Computed values

Task: estimate the optB88-vdW//rev-vdW-DF2 result for the reaction of gaseous TaCl5 with 9/2 SiH3CH3(g) to give solid TaSi2, 5/2 SiCl2(g), 27/4 H2(g) and 9/2 CH3(g) (remark: this method missed its lab check, putting depositions too far uphill).
Answer: electronic reaction energy 12.06 eV, reaction free energy with each gas at 1 bar (200 °C) 6.11 eV, reaction free energy with each gas at 1 bar (300 °C) 5.05 eV and reaction free energy with each gas at 1 bar (400 °C) 3.97 eV

Q: What does r2SCAN+rVV10//rev-vdW-DF2 give for the reaction Ru(dmbd)(CO)3(g) + H2(g) → Ru(s) + 3 C2H4(g) + 3 CO(g) (dmbd: 2,3-dimethylbutadiene) (remark: this method missed its lab check, putting depositions too far uphill)?
A: The electronic reaction energy is 4.41 eV, the reaction free energy with each gas at 1 bar (200 °C) is 1.21 eV, the reaction free energy with each gas at 1 bar (300 °C) is 0.58 eV and the reaction free energy with each gas at 1 bar (400 °C) is -0.03 eV.

Q: What does optB88-vdW//rev-vdW-DF2 give for the reaction Ir(CH2CHCH2)3(g) + AlCl3(g) + 3 H2(g) → IrAl(s) + 9/2 C2H4(g) + 3 HCl(g) (remark: this method missed its lab check, putting depositions too far uphill)?
A: The electronic reaction energy is 1.12 eV, the reaction free energy with each gas at 1 bar (200 °C) is -0.95 eV, the reaction free energy with each gas at 1 bar (300 °C) is -1.39 eV and the reaction free energy with each gas at 1 bar (400 °C) is -1.83 eV.

Q: What does r2SCAN+rVV10//rev-vdW-DF2 give for the reaction MoCp(CO)2(NO)(g) + 3 H2O(g) → Mo(s) + HCN(g) + 6 CO(g) + 5 H2(g) (remark: this method missed its lab check, putting depositions too far uphill)?
A: The electronic reaction energy is 8.57 eV, the reaction free energy with each gas at 1 bar (200 °C) is 1.95 eV, the reaction free energy with each gas at 1 bar (300 °C) is 0.84 eV and the reaction free energy with each gas at 1 bar (400 °C) is -0.28 eV.

Q: What does rev-vdW-DF2 give for the reaction NbBr5(g) + 2 SiCl4(g) + 13/2 H2(g) → NbSi2(s) + 5 HBr(g) + 8 HCl(g) (remark: this method missed its lab check, putting depositions too far uphill)?
A: The electronic reaction energy is 7.93 eV, the reaction free energy with each gas at 1 bar (200 °C) is 5.21 eV, the reaction free energy with each gas at 1 bar (300 °C) is 4.65 eV and the reaction free energy with each gas at 1 bar (400 °C) is 4.10 eV.

Task: estimate the rev-vdW-DF2 result for the reaction CoCp(CO)2(g) + SiHCl3(g) + 3/2 H2(g) → CoSi(s) + CpH(g) + 2 CO(g) + 3 HCl(g) (remark: this method missed its lab check, putting depositions too far uphill).
Answer: electronic reaction energy 2.78 eV, reaction free energy with each gas at 1 bar (200 °C) 0.99 eV, reaction free energy with each gas at 1 bar (300 °C) 0.62 eV and reaction free energy with each gas at 1 bar (400 °C) 0.27 eV

Task: estimate the rev-vdW-DF2 result for the reaction 5/2 [Al(N(CH3)2)3]2(g) + TiF4(g) → TiAl(s) + 4 AlF(g) + 15/2 HN(CH3)2(g) + 15/2 CH3NCH2(g) (remark: this method missed its lab check, putting depositions too far uphill).
Answer: electronic reaction energy 22.46 eV, reaction free energy with each gas at 1 bar (200 °C) 8.90 eV, reaction free energy with each gas at 1 bar (300 °C) 6.30 eV and reaction free energy with each gas at 1 bar (400 °C) 3.72 eV

Q: What does RPBE//rev-vdW-DF2 give for the reaction WF6(g) + 3/2 SiH2Cl2(g) → W(s) + 3/2 SiF4(g) + 3 HCl(g), per W atom deposited (remark: this method missed its lab check, putting depositions too far uphill)?
A: The electronic reaction energy is -2.33 eV, the reaction free energy with each gas at 1 bar (200 °C) is -3.50 eV, the reaction free energy with each gas at 1 bar (300 °C) is -3.73 eV and the reaction free energy with each gas at 1 bar (400 °C) is -3.96 eV.

Task: estimate the optB88-vdW//rev-vdW-DF2 result for the reaction Ni(EtCp)2(g) + Al(C2H5)3(g) → NiAl(s) + 2 cyclo[C(CHCH3)CHCHCHCH](g) + 3 C2H4(g) + 5/2 H2(g) (remark: this method missed its lab check, putting depositions too far uphill).
Answer: electronic reaction energy 2.81 eV, reaction free energy with each gas at 1 bar (200 °C) -1.42 eV, reaction free energy with each gas at 1 bar (300 °C) -2.15 eV and reaction free energy with each gas at 1 bar (400 °C) -2.88 eV

Task: estimate the rev-vdW-DF2 result for the reaction Pt(CH2CHCH2)2(g) + SiH3CH3(g) → PtSi(s) + CH3CHCH2(g) + C2H4(g) + C2H2(g) + 2 H2(g) (remark: this method missed its lab check, putting depositions too far uphill).
Answer: electronic reaction energy 0.35 eV, reaction free energy with each gas at 1 bar (200 °C) -1.90 eV, reaction free energy with each gas at 1 bar (300 °C) -2.31 eV and reaction free energy with each gas at 1 bar (400 °C) -2.73 eV

Q: What does rev-vdW-DF2 give for the reaction MoF5(g) + 13/4 SiH4(g) → MoSi2(s) + 5/4 SiF4(g) + 13/2 H2(g), per MoF5 consumed (remark: this method missed its lab check, putting depositions too far uphill)?
A: The electronic reaction energy is -7.63 eV, the reaction free energy with each gas at 1 bar (200 °C) is -9.14 eV, the reaction free energy with each gas at 1 bar (300 °C) is -9.42 eV and the reaction free energy with each gas at 1 bar (400 °C) is -9.72 eV.

Q: What does optB88-vdW//rev-vdW-DF2 give for the reaction 4 RhSi(s) + RhCp(CO)2(g) → Rh5Si3(s) + SiO2(s) + 23/4 C(s) + 5/4 CH4(g) (remark: this method missed its lab check, putting depositions too far uphill)?
A: The electronic reaction energy is -8.09 eV, the reaction free energy with each gas at 1 bar (200 °C) is -7.65 eV, the reaction free energy with each gas at 1 bar (300 °C) is -7.57 eV and the reaction free energy with each gas at 1 bar (400 °C) is -7.48 eV.